Simulation summary

Formula & Symmetry & Theory & Result \\
\hline
NbHfCAs & P-3m1 & DFT (r2SCAN) & density ρ 9.91 g/cc; E_compound − E_competing phases -8 meV per atom; cohesive energy of the solid 6.78 eV/atom; Fermi-level density of states 0.16 per eV per atom \\
TiZr2Te2 & I4/mmm & r2SCAN+D4 & density ρ 6.43 g/cc; E_compound − E_competing phases 49 meV per atom; Fermi-level density of states 0.47 per eV per atom \\